Computed values

When a free-standing ZrO2 slab (parent phase: polar orthorhombic Pca21, orientation: (100), cation layers: 6) (polar axis c, with 1 × (O replaced by 2 Cl) on each face per 26 Å² cell) is calculated with one-shot HSE06 on r²SCAN+rVV10 orbitals and geometries (remark: not checked against measurements; the bare film is only metastable), the ΔE per O → 2 Cl exchange vs. the bare slab (HCl in, H2O out, negative if favorable) is -0.699 eV and the change in ionization potential relative to the bare film (from the bulk VBM, averaged over both surfaces) is 0.75 eV.
We ran PBEsol on r²SCAN+rVV10 geometries on an antipolar Pbca Hf0.5Zr0.5O2 (010) slab in vacuum (6 cation layers) (indexed on a 10.0 × 5.2 × 5.1 Å cell, Hf and Zr in alternate planes, with 2 × (O replaced by 2 F) on each face per 51 Å² cell) (remark: not checked against measurements; the bare film is only metastable) and found that its ΔE per O → 2 F exchange vs. the bare slab (HF in, H2O out, negative if favorable) is -2.711 eV.
When a freestanding (111)-oriented cubic Fm-3m HfO2 thin film with a thickness of 5 cation layers (with 1 HF taken up on each face per 44 Å² cell) is calculated with r²SCAN on r²SCAN+rVV10 geometries (remark: not checked against measurements; the film left that phase as it relaxed, and what it became depends on the search; the bare film was held to its symmetry), the reaction energy per HF taken up by the bare film (negative if exothermic) is -2.675 eV.